Computed values

At the DFT (r2SCAN) level, AsAlNSb (P3m1) (at the lattice parameters of InAlNSb) shows a mean nearest-neighbour (NN) spacing of 2.168 Å and an As-site bond length averaged over the 3 nearest neighbours of 2.277 Å.
At the DFT (r2SCAN) level, LaAlTiO$_{5}$ (C2/c) (at the lattice parameters of LaAlSiO$_{5}$) shows a mean nearest-neighbour (NN) spacing of 1.853 Å and a Ti-site bond length averaged over the 4 nearest neighbours of 1.790 Å.
According to hybrid DFT (HSE06), Ba$_{2}$CdSe$_{2}$F$_{2}$ (P$\bar{4}$m2) (shear strain of +2.4% between the [100] and [001] directions) has a mean nearest-neighbour (NN) spacing of 2.653 Å, a distance from barium to the closest atom in its first coordination shell of 2.624 Å and a largest Ba–ligand distance in the first coordination shell of 2.654 Å.
According to DFT (r2SCAN), GaBiV2O8 (P-1) (on the lattice of InGaV2O8) has a mean nearest-neighbour (NN) spacing of 1.802 Å and a Bi-site bond length averaged over the 6 nearest neighbours of 2.323 Å.
According to DFT (r2SCAN), Ge$_{3}$Si$_{4}$C$_{3}$ (R3m) (at the lattice parameters of Sn$_{3}$Si$_{4}$C$_{3}$) has a mean nearest-neighbour (NN) spacing of 2.076 Å and a mean first-shell distance at the Ge site of 2.314 Å.
According to DFT (r2SCAN), Cu$_{4}$Ag$_{2}$PdIn$_{3}$Sn$_{2}$ (Pm) (uniaxial [001] strain of +3%, laterally clamped) has a mean nearest-neighbour (NN) spacing of 2.615 Å, a distance from tin to the closest atom in its first coordination shell of 2.557 Å and a largest Sn–ligand distance in the first coordination shell of 3.320 Å.
According to DFT (r2SCAN), Zr$_{6}$RuRh (I4/mmm) (-3.6% (001) biaxial strain, out-of-plane dimension fixed) has a mean nearest-neighbour (NN) spacing of 2.846 Å, a distance from zirconium to the closest atom in its first coordination shell of 2.779 Å and a largest Zr–ligand distance in the first coordination shell of 3.731 Å.
According to DFT (r2SCAN), HfNi5As (P4/mmm) (on the lattice of TiNi5As) has a mean nearest-neighbour (NN) spacing of 2.376 Å and a Hf-site bond length averaged over the 12 nearest neighbours of 2.578 Å.
According to DFT (r2SCAN), Sc$_{3}$Ga$_{2}$Al$_{3}$P$_{8}$ (Cmm2) (+1.6% (001) biaxial strain, out-of-plane dimension fixed) has a mean nearest-neighbour (NN) spacing of 2.438 Å, a distance from aluminum to the closest atom in its first coordination shell of 2.401 Å and a largest Al–ligand distance in the first coordination shell of 2.413 Å.
At the DFT (r2SCAN) level, ZrTaPt$_{8}$ (Cmmm) (at the lattice parameters of ZrTaAu$_{8}$) shows a mean nearest-neighbour (NN) spacing of 2.845 Å and a Pt-site bond length averaged over the 12 nearest neighbours of 2.950 Å.
At the DFT (r2SCAN) level, Hf$_{5}$Hg$_{4}$Al (P4/mmm) (at the lattice parameters of Hf$_{5}$Zn$_{4}$Al) shows a mean nearest-neighbour (NN) spacing of 2.836 Å and a mean first-shell distance at the Hg site of 2.984 Å.
According to DFT (r2SCAN), Rh$_{3}$Ni$_{3}$Ru$_{2}$Al$_{8}$ (P4/mmm) (+1% (001) biaxial strain, out-of-plane dimension fixed) has a mean nearest-neighbour (NN) spacing of 2.558 Å, a distance from nickel to the closest atom in its first coordination shell of 2.551 Å and a largest Ni–ligand distance in the first coordination shell of 2.559 Å.